compound & symmetry & theory & calculated electronic band gap [eV] \\
\hline
Ga₆NP₄As & R3 & HSE06 hybrid DFT & 1.12 \\